Simulation summary

r2SCAN ΔSCF on r2SCAN+rVV10 geometries run on pristine RuAl(110), C atom (in C2H5N; bonded to 3 H and N) of reacted Ta(NMe2)5 (split into C8H24N4Ta (on Al and Ru), C2H5N (on Al and Ru) and H (on Ru)), coverage 1.00 × 10¹⁴ cm⁻² (remark: its lab check passed, but had no case like this; other products may be lower) finished: core-level C 1s binding energy (from the Fermi level, calibrated to one measured line) = 285.77 eV
HSE06 ΔSCF on r2SCAN+rVV10 geometries run on (1̄11)-oriented monoclinic HfO₂ after surface hydroxylation (2.3 × 10¹⁴ terminal and 2.3 × 10¹⁴ bridging OH groups/cm²), C atom (in C12H30HfN3; bonded to 2 H, N, C and Hf) of the adsorbed product of the step O-H* + Hf(NEt2)4 → O-Hf(NEt2)3* + HNEt2, coverage 0.76 × 10¹⁴ cm⁻² (remark: its lab check passed, but had no case like this; the product may have lower forms) finished: core-level C 1s binding energy (from the vacuum level of the adsorbate-free surface, calibrated to one measured line) = 290.77 eV